Calculated properties

Crystal; Space group; System; Functional; Remark; Result
Au4In3Sn; Pmm2; +3% biaxial strain in the (010) plane; WC; doubtful: the k-mesh, or the interpolation on it, may be too coarse; near-Fermi-level density of states (DOS, window half-width ≈ 0.2 eV) 0.331 states/eV per atom
BiLiTeO₆; Imma, No. 74; +1.5% equibiaxial strain in (001), other strain components zero; r²SCAN; -; "average nearest-neighbor distance 2.021 Å; shortest bond length from O to its first coordination sphere 1.918 Å; distance from O to its farthest first-shell neighbor 2.109 Å"
SnZnO₃; R3c, No. 161; +1% isotropic strain within the (0001) plane; PBE+D3(BJ); -; conduction-band effective mass 0.18 m₀
TiHfSrBaO₆; P4/mmm, No. 123; -; GGA-PBEsol; -; "crystallographic density Dx 6.930 g/cc; average nearest-neighbor distance 2.149 Å; unit-cell edge length a 5.688 Å; c-axis length 8.108 Å"
AlGaN₂; C2/m, No. 12; -; HSE06@PBE; -; calculated minimum direct band gap 3.462 eV
Ga₂CaP₂; P6₃/mmc, No. 194; +2.4% equibiaxial strain in (0001), other strain components zero; HSE06@PBE; doubtful: the step to a band edge, which was taken from another method's bands, may not hold here; calculated minimum direct band gap 0.809 eV
SnCSi₂O₈; C2, No. 5; -; GGA-PBE; -; calculated energy band gap 2.96 eV
InLiMn2O4; Pmm2; -; SevenNet-0 (machine-learned potential); -; "arithmetic mean of the Voigt and Reuss shear moduli 52.01 GPa; Hill-averaged Young's modulus 136.2 GPa; Hill-averaged Poisson ratio 0.309; polycrystalline P-wave velocity 5.887 km/s; transverse wave speed cT in a polycrystalline solid 3.093 km/s; Debye characteristic temperature from elastic data 459.1 K"
Ti₂ZrSr₃O₉; P3̄m1, No. 164; +1.5% equibiaxial strain in (112̄0), other strain components zero; GGA-PBEsol; -; conduction-band effective mass 0.58 m₀
2H-CrSe₂; -; -2% isotropic strain within the (0001) plane; LDA; -; lowest q = 0 optical phonon frequency ν_opt (minus sign if imaginary) 27.27 cm⁻¹
NiPdCoFe; Pmmm, No. 47; -3% isotropic strain within the (100) plane; GGA-PBEsol; -; "unit-cell edge length a 3.689 Å; unit-cell edge length b 3.473 Å; c-axis length 3.581 Å; crystallographic density Dx 10.13 g/cc; average nearest-neighbor distance 2.494 Å; shortest bond length from Ni to its first coordination sphere 2.494 Å"
SnInAg₉Au; P4mm, No. 99; -; PET-OMAD-S (machine-learned potential); -; lowest q = 0 optical phonon frequency ν_opt (minus sign if imaginary) 45.71 cm⁻¹